First-principles data

Ga2Al3N4P [R3m], neutral Al vacancy (site 2 of 3), 30-atom cell by r2SCAN -> DOS within ~0.4 eV of E<sub>F</sub> 0.065 states/eV per atom
CaPt<sub>2</sub>B<sub>2</sub>C [I4/mmm, No. 139], neutral C antisite on the B site, 30-atom cell by vdW-DF3-opt2 -> DOS within ~0.4 eV of E<sub>F</sub> 0.188 states/eV per atom
WPt14Pd [P4/mmm], Ir substituting for Pt (site 1 of 5), 1 in 28 by r2SCAN -> DOS within ~0.4 eV of E<sub>F</sub> 1.131 states/eV per atom
Hf2Si [I4/mcm], Ta substituting for Hf, 1 in 16 by HSE12s -> DOS within ~0.4 eV of E<sub>F</sub> 0.309 states/eV per atom